As2 Ho1 I1 O4 (space group P4/mmm) was studied in mBEEF, where its density of states within about 0.2 eV of the Fermi level equals 0.040 states/eV per atom, its spin polarisation near the Fermi level equals 0.38 % and its largest spin moment on one atom equals 3.822 μB.
Ni2 Pt1 Si1 (space group Pmma) was studied in LDA (remark: doubtful: the cell's symmetry or starting geometry may have kept it from a lower structure), where its density of states within about 0.2 eV of the Fermi level equals 0.619 states/eV per atom.
A15 Cr3Ir (10 GPa) was studied in r2SCAN, where its density of states within about 0.2 eV of the Fermi level equals 1.368 states/eV per atom.
Te1 Tl1 (space group I4/mcm) (in the unit cell of TlSe) was studied in PBEsol, where its density of states within about 0.2 eV of the Fermi level equals 0.218 states/eV per atom.
Within PBEsol, Ag1 Au4 Pd1 (space group F-43m) is found to have a density of states within about 0.2 eV of the Fermi level of 0.329 states/eV per atom.
Within revTPSS, Al1 Co1 Nb1 Ni1 (space group F-43m) ((001) in-plane biaxial strain of -1.5%, no out-of-plane cell relaxation) is found to have a density of states within about 0.2 eV of the Fermi level of 0.810 states/eV per atom, a mean Fermi velocity of 2.496 10⁵ m/s, a spin polarisation near the Fermi level of -43.86 %, a largest spin moment on one atom of 0.790 μB, an energy relative to the unstrained cell of 8.065 meV/atom and a mean in-plane stress, positive in tension of -6.563 GPa.
Within WC, La2 Ni3 Pt1 (space group R-3m) (in the unit cell of Ca2PtNi3) is found to have a density of states within about 0.2 eV of the Fermi level of 0.569 states/eV per atom.
Within optB88-vdW, Pt3 Sc4 Zn1 (space group P4/mmm) is found to have a density of states within about 0.2 eV of the Fermi level of 0.604 states/eV per atom.
Within OFR2, Y2GaAl4Si (space group Amm2) (-0.75% biaxial strain in the (001) plane) is found to have a density of states within about 0.2 eV of the Fermi level of 0.230 states/eV per atom.
InS (space group Pm-3m) was studied in SCAN, where its density of states within about 0.2 eV of the Fermi level equals 0.231 states/eV per atom and its mean Fermi velocity equals 11.36 10⁵ m/s.
Within BLYP+U+SOC, NdAlSi2 (space group P-3m1) is found to have a density of states within about 0.2 eV of the Fermi level of 0.314 states/eV per atom, a largest spin moment on one atom of 2.843 μB and a largest orbital moment on one atom, in size of 1.204 μB.
α-Sn (space group Fd-3m) was studied in LDA (VWN), where its density of states within about 0.2 eV of the Fermi level equals 0.088 states/eV per atom.